BaFCl [P4/nmm] by r2SCAN -> hole mass (harmonic mean over directions) 1.600 m_e
MgCdZn₂Se₄ [P3m1], in the MgCdZn₂S₄ lattice by PBE -> hole mass (harmonic mean over directions) 0.373 m_e
InScO₃ [R32], +0.75% [11̄00]/[0001] shear strain by PBEsol (remark: doubtful) -> hole mass (harmonic mean over directions) 1.374 m_e
CdI2, sheet, -2% biaxial strain in its plane by PW91 -> hole mass (harmonic mean over directions) 0.695 m_e, energy relative to the unstrained cell 4.997 meV/atom, mean in-plane stress, positive in tension -0.735 N/m
BiNbO₄ (bismuth niobate) [Cmmm] by r2SCAN -> hole mass (harmonic mean over directions) 0.358 m_e
YAl₇N₈ [Cmmm] by PBE -> hole mass (harmonic mean over directions) 0.578 m_e
HfGeO₄ (hafnium germanate) [Cmmm] by TPSS -> hole mass (harmonic mean over directions) 1.672 m_e
Pb2TiHfO6 [P4/mmm], at 8 GPa by PBE -> hole mass (harmonic mean over directions) 0.400 m_e
CaTi2O5 [Pmmn], at 10 GPa by PBE+rVV10L -> hole mass (harmonic mean over directions) 2.041 m_e
Mg₂CdZnSe₄ [Cm] by r²SCAN+D4 -> hole mass (harmonic mean over directions) 0.453 m_e
Pb₄PtO₆ [R3̄c] by PBEsol (remark: doubtful) -> hole mass (harmonic mean over directions) 0.828 m_e
In₃Al₂GaSe₆, isolated sheet by PBEsol (remark: doubtful) -> hole mass (harmonic mean over directions) 0.288 m_e
Sc₂GeHfO₇ [Cm], (001) in-plane biaxial strain of +2% by r2SCAN (remark: doubtful) -> hole mass (harmonic mean over directions) 3.136 m_e
Ga₂BAl₃N₆ [P31m], (0001) in-plane biaxial strain of +2% by PBEsol -> hole mass (harmonic mean over directions) 0.630 m_e, energy relative to the unstrained cell 11.43 meV/atom, mean in-plane stress, positive in tension 9.183 GPa
BaPbHf₂O₆ [P4/mmm] by SCAN (remark: doubtful) -> hole mass (harmonic mean over directions) 1.570 m_e
HfTi₃O₈ [C222], under uniaxial strain of +1.2% in the [010] direction by GFN1-xTB (tight binding) (remark: doubtful) -> hole mass (harmonic mean over directions) 3.825 m_e
Li₂Mg₂NP [R3m] by PBEsol -> hole mass (harmonic mean over directions) 0.363 m_e
SiO₂ (silicon dioxide) [P1], (001) in-plane biaxial strain of +1% by LDA (remark: doubtful) -> hole mass (harmonic mean over directions) 4.693 m_e
BaAl₂SnO₆ [R3] by PBE -> hole mass (harmonic mean over directions) 1.390 m_e
Ga₂AlN₃ [P6₃mc], +3.38% [0001]/[112̄0] shear strain by RPBE -> hole mass (harmonic mean over directions) 0.555 m_e
Cs4HgP2 [R-3m] by r2SCAN -> hole mass (harmonic mean over directions) 1.151 m_e
Ga₄GeO₈ [C2/m], in the In₄GeO₈ lattice by PBE (remark: doubtful) -> hole mass (harmonic mean over directions) 2.982 m_e
Pb₃TiZr₂O₉ [Cmmm], at a pressure of 12 GPa by LDA (remark: doubtful) -> hole mass (harmonic mean over directions) 0.398 m_e
antimonselite (antimony(III) selenide), (100)-plane biaxial strain: +3%, cell clamped out of plane by r²SCAN+D3(BJ) -> hole mass (harmonic mean over directions) 0.671 m_e, energy relative to the unstrained cell 11.66 meV/atom, mean in-plane stress, positive in tension 2.123 GPa